* Ba3O11Te4 (P-1, #2), electron carriers: HSE06+SOC thermoelectric power at room temperature and a carrier density of 1e+18 cm⁻³ -615 uV/K, thermoelectric power at room temperature and a carrier density of 1e+19 cm⁻³ -417 uV/K, thermoelectric power at room temperature and a carrier density of 1e+20 cm⁻³ -221 uV/K, thermoelectric power at room temperature and a carrier density of 1e+21 cm⁻³ -38 uV/K
* N2SiSr (P21/c, #14), hole carriers: r2SCAN+SOC thermoelectric power at room temperature and a carrier density of 1e+18 cm⁻³ 565 uV/K, thermoelectric power at room temperature and a carrier density of 1e+19 cm⁻³ 368 uV/K, thermoelectric power at room temperature and a carrier density of 1e+20 cm⁻³ 187 uV/K, thermoelectric power at room temperature and a carrier density of 1e+21 cm⁻³ 79 uV/K
* NaCl-type tin selenide, hole carriers: HSE06+SOC thermoelectric power at room temperature and a carrier density of 1e+18 cm⁻³ 212 uV/K, thermoelectric power at room temperature and a carrier density of 1e+19 cm⁻³ 248 uV/K, thermoelectric power at room temperature and a carrier density of 1e+20 cm⁻³ 80 uV/K, thermoelectric power at room temperature and a carrier density of 1e+21 cm⁻³ 43 uV/K
* Cd2HgS3 (Cc, #9), hole carriers: HSE06+SOC thermoelectric power at room temperature and a carrier density of 1e+18 cm⁻³ 583 uV/K, thermoelectric power at room temperature and a carrier density of 1e+19 cm⁻³ 386 uV/K, thermoelectric power at room temperature and a carrier density of 1e+20 cm⁻³ 197 uV/K, thermoelectric power at room temperature and a carrier density of 1e+21 cm⁻³ 59 uV/K